Task: estimate the r2SCAN result for AlPd₃Y₂ [P6₃/mmc, hexagonal].
Answer: interband ε2 (0.5 eV) 47, interband ε2 (0.75 eV) 30, interband ε2 (1 eV) 32, interband ε2 (1.25 eV) 32, interband ε2 (1.5 eV) 27 and interband ε2 (2 eV) 21

Q: What does r2SCAN give for PtLaGe₂ [Cmcm, orthorhombic]?
A: The interband ε2 (0.5 eV) is 44, the interband ε2 (0.75 eV) is 41, the interband ε2 (1 eV) is 27, the interband ε2 (1.25 eV) is 18, the interband ε2 (1.5 eV) is 15 and the interband ε2 (2 eV) is 15.

Task: estimate the r2SCAN result for Al₃CuHf₂ [Cm, monoclinic].
Answer: interband ε2 (0.5 eV) 51, interband ε2 (0.75 eV) 36, interband ε2 (1 eV) 30, interband ε2 (1.25 eV) 23, interband ε2 (1.5 eV) 20 and interband ε2 (2 eV) 19

Q: What does r2SCAN give for Sc2NiRhIn4 [Amm2]?
A: The interband ε2 (0.5 eV) is 54, the interband ε2 (0.75 eV) is 38, the interband ε2 (1 eV) is 30, the interband ε2 (1.25 eV) is 26, the interband ε2 (1.5 eV) is 22 and the interband ε2 (2 eV) is 17.